Simulation summary

We ran DD-RSH-CAM on S on Zn's site in 4H-ZnS in P63mc (site 2b at 1/3 2/3 0.25) and found that its zero-phonon line energy E_ZPL for capture of a hole by the defect with charge -1 is 2.53 eV, its reorganisation energy λ for hole capture by a centre of charge -1 is 1.19 eV, its mean phonon energy ħω for hole capture at q = -1 is 24 meV, its lower-bound Huang-Rhys factor for capture of a hole by the defect with charge -1 is 50.3, its classical barrier ΔE_b for non-radiative hole capture in the -1 charge state is 0.38 eV and its PL band maximum ħω_max for radiative capture of a VBM hole in charge state -1 is 1.34 eV.
When the (130) face of CaAlO(BO3) in Ccc2, orthorhombic (top layer O, then O (out of 3 O), CaAl, AlO, O2B, 2 O (out of 3 O), O and CaB, from the bulk band edges) is calculated with r²SCAN, the E_vac − E_VBM is 8.00 eV.
We ran DD-RSH-CAM on the v_As defect in CdSiAsP in I212121, orthorhombic (remark: further charges may be stable) and found that its transition level ε(3+/+) measured from the VBM is 0.15 eV, its transition level ε(3+/+) measured down from the CBM is 1.69 eV, its transition level ε(+/0) measured from the VBM is 0.59 eV, its transition level ε(+/0) measured down from the CBM is 1.25 eV, its transition level ε(0/−) measured from the VBM is 0.85 eV and its transition level ε(0/−) measured down from the CBM is 0.99 eV.
When the v_Se defect in ordered AgIn0.5Al0.5Se2 in I-4, tetragonal is calculated with r2SCAN+rVV10 with HSE06 band edges, the number of unpaired electrons in the +2 charge state is 0.00, the number of unpaired electrons in the 0 charge state is 0.00 and the number of unpaired electrons in the -1 charge state is 1.